Simulation summary

Q: What does r²SCAN+rVV10 give for C30H44N2O4 [P-1]?
A: The number of electrons in occupied 2p states per C atom is 2.9, the C 2p-band center vs. VBM (occupied states) is -5.13 eV, the number of electrons in occupied 1s states per H atom is 0.7, the H 1s-band center vs. VBM (occupied states) is -5.36 eV, the number of electrons in occupied 2p states per O atom is 4.2 and the O 2p-band center vs. VBM (occupied states) is -4.89 eV.

Q: What does r2SCAN give for ordered Hf0.5Zr0.5Pd [Amm2, orthorhombic]?
A: The number of electrons in occupied 5d states per Hf atom is 2.9, the band center ε_5d − EF of occupied Hf states is -2.49 eV, the number of electrons in occupied 4d states per Zr atom is 2.9, the band center ε_4d − EF of occupied Zr states is -2.41 eV, the number of electrons in occupied 4d states per Pd atom is 9.1 and the band center ε_4d − EF of occupied Pd states is -4.13 eV.

Task: estimate the r²SCAN+U result for KFe(SO4)2·H2O [P21/m].
Answer: number of electrons in occupied 3p states per S atom 1.2, S 3p-band center vs. VBM (occupied states) -6.05 eV, number of electrons in occupied 2p states per O atom 4.9 and O 2p-band center vs. VBM (occupied states) -3.04 eV

Task: estimate the r2SCAN result for Ca8Pd2In [C2/m, monoclinic].
Answer: number of electrons in occupied 4d states per Pd atom 9.7, band center ε_4d − EF of occupied Pd states -2.99 eV, number of electrons in occupied 5s states per In atom 1.7, band center ε_5s − EF of occupied In states -5.09 eV, number of electrons in occupied 5p states per In atom 3.8 and band center ε_5p − EF of occupied In states -1.10 eV

Q: What does r²SCAN+rVV10 give for C15H20BrNO3 [P21, monoclinic]?
A: The number of electrons in occupied 2p states per N atom is 3.1, the N 2p-band center vs. VBM (occupied states) is -4.26 eV, the number of electrons in occupied 4p states per Br atom is 5.0 and the Br 4p-band center vs. VBM (occupied states) is -2.48 eV.

Q: What does r²SCAN+rVV10 give for Ba3Ta2O7 [Cmmm, orthorhombic]?
A: The number of electrons in occupied 5p states per Ba atom is 5.9, the band center ε_5p − EF of occupied Ba states is -14.80 eV, the number of electrons in occupied 5d states per Ta atom is 2.6, the band center ε_5d − EF of occupied Ta states is -6.42 eV, the number of electrons in occupied 2p states per O atom is 5.0 and the band center ε_2p − EF of occupied O states is -6.11 eV.

Q: What does r²SCAN+rVV10 give for Sm3Au3Bi4 [I-43d, cubic]?
A: The number of electrons in occupied 6p states per Bi atom is 3.6 and the Bi 6p-band center vs. VBM (occupied states) is -2.52 eV.

Q: What does r²SCAN+rVV10 give for YAg2SnCl8 [P2/m, monoclinic]?
A: The number of electrons in occupied 3p states per Cl atom is 5.5 and the band center ε_3p − EF of occupied Cl states is -3.61 eV.